Simulation summary

compound, symmetry, case, functional, remark, electron affinity [eV]
Tl3SeF(010), No. 11, 6.3 Å film, DFT-r2SCAN, -, 3.08
HgBaKSb(110), No. 216, 11.6 Å film, DFT-PBEsol, -, 2.11
Li2SrSe2, P-3m1, "(11-20) surface, 8.6 Å film", HSE12s, -, 1.86
MnCs2F2Cl4(100), No. 139, 13.8 Å film, HISS, -, 5.80
AlAsSiS, -, "gallium incorporated on the aluminum sublattice in a sheet, 1 in 12", HSE12s, doubtful, 3.85
Mo5Se9Te, Cm, "sheet, 1 layer", HSE06+D3(BJ), doubtful, 3.84
MoNCl3, No. 2, "sheet, 2 layers", rVV10, -, 6.15
In2CuAsSe2(100), No. 119, 4.2 Å film, DFT (LDA), -, 4.56
CuScSSe(100), No. 12, 6.2 Å film, vdW-DF3-opt1, -, 4.11
ZnCd3S3Se(010), No. 8, 4.1 Å film, HLE16, -, 4.09
MoWSSe3, No. 11, "sheet, 2 layers", r²SCAN+D3(BJ), -, 3.74
GaIn4P3As2(100), No. 44, 6.2 Å film, DFT-r2SCAN, -, 4.51